DFT results

Calculations on a Si atom (in Cl5Si2; bonded to 2 Cl and Si, and to O of the surface) of the adsorbed product of the step O-H* + Si2Cl6 → O-Si(SiCl3)Cl2* + HCl (SiCl3 = trichlorosilyl) on amorphous InGaZnO4 bearing 6.9 OH groups per square nanometer (coverage 0.86 per nm²) with r²SCAN+rVV10 (remark: one small patch, and a learned potential made the glass; the surface is metastable, as it has a lower form; the product may have lower forms) yield a bond length d(Si-Cl) of 2.07 Å, a bond length d(Si-Si) of 2.35 Å, a Si–O bond length to the surface of 1.59 Å and a height along the surface normal, measured from the adsorbate-free slab's topmost heavy atom of 0.7 Å.

With r²SCAN+rVV10, we obtain for a Si atom (in ClSi; bonded to Cl, and to 3 Cu of the surface) of reacted SiCl2 (split into ClSi (on Cu) and Cl (on Cu)) on adsorbate-free Cu(111) (coverage 1.14 per nm²) (remark: other products may be lower) a bond length d(Si-Cl) of 2.04 Å, a minimum Si–Cu bond distance to the substrate of 2.23 Å, a Si-Cu bond length to surface (max) of 2.25 Å and a height along the surface normal, measured from the adsorbate-free slab's topmost heavy atom of 1.6 Å.

With r²SCAN+rVV10, we obtain for a Si atom (in ClSi; bonded to Cl, and to 3 Rh of the surface) of reacted SiH3Cl (split into ClSi (on Rh) and 3 × H (on Rh)) on bare Rh(111) (coverage 1.01 per nm²) (remark: other products may be lower) a bond length d(Si-Cl) of 2.03 Å, a Si–Rh bond length to the surface of 2.27 Å and a height along the surface normal, measured from the adsorbate-free slab's topmost heavy atom of 1.7 Å.

With r²SCAN+rVV10, we obtain for a Si atom (in ClSi; bonded to Cl, and to 3 Ir of the surface) of reacted SiCl2 (split into ClSi (on Ir) and Cl (on Ir)) on adsorbate-free Ir(111) (coverage 0.98 per nm²) (remark: other products may be lower) a bond length d(Si-Cl) of 2.02 Å, a minimum Si–Ir bond distance to the substrate of 2.31 Å, a Si-Ir bond length to surface (max) of 2.32 Å and a height along the surface normal, measured from the adsorbate-free slab's topmost heavy atom of 1.7 Å.